PtFeZr2 (Pmma)
functional: DFT (r2SCAN)
remark: the magnetic order is undecided
largest atomic magnetic moment: 2.54 μ_B
μ_0M_s: 0.25 T
absolute DOS spin polarization at EF: 6 %
min(E_non-FM) − EFM: 2 meV per magnetic atom